First-principles data

r2SCAN on HSE06 geometries run on 4H-SiC (space group P63mc), Ge on Si's site next to interstitial H, 4H polytype, charge 0, spin 1/2, on the quasi-cubic site of Si, about Cs symmetry (remark: this charge is never the stable one) finished: spin population summed over all C atoms = 0.36 electrons, spin population summed over all Ge atoms = 0.00 electrons, spin population summed over all H atoms = 0.47 electrons, spin population summed over all Si atoms = 0.16 electrons